We ran a collision-limit estimate on r²SCAN-D4//PBE0-D3(BJ) on the gas-phase reaction BiMe2(NiPr2) → BiMe2 + NiPr2 (remark: not checked against measurements) and found that its log10 k_∞ (s⁻¹), upper bound, 200 °C is 3.3, its log10 k_∞ (s⁻¹), upper bound, 300 °C is 6.1 and its log10 k_∞ (s⁻¹), upper bound, 400 °C is 8.1.
When the gas-phase reaction TeHCl → TeH + Cl is calculated with a collision-limit estimate on ωB97M-V//PBE0-D3(BJ) (remark: not checked against measurements; spin-orbit coupling is treated only roughly), the log10 k_∞ (s⁻¹), upper bound, 200 °C is -11.6, the log10 k_∞ (s⁻¹), upper bound, 300 °C is -6.9 and the log10 k_∞ (s⁻¹), upper bound, 400 °C is -3.6.
We ran a collision-limit estimate on CCSD(T)//PBE0-D3(BJ) on the gas-phase reaction ReH(CO)5 → Re(CO)5 + H (remark: not checked against measurements) and found that its log10 k_∞ (s⁻¹), upper bound, 200 °C is -18.1, its log10 k_∞ (s⁻¹), upper bound, 300 °C is -12.0 and its log10 k_∞ (s⁻¹), upper bound, 400 °C is -7.8.
When the gas-phase reaction Ru(CO)4(NH3) → Ru(CO)4 + NH3 is calculated with a collision-limit estimate on ωB97M-V//PBE0-D3(BJ) (remark: not checked against measurements), the log10 k_∞ (s⁻¹), upper bound, 200 °C is 8.1, the log10 k_∞ (s⁻¹), upper bound, 300 °C is 9.8 and the log10 k_∞ (s⁻¹), upper bound, 400 °C is 11.0.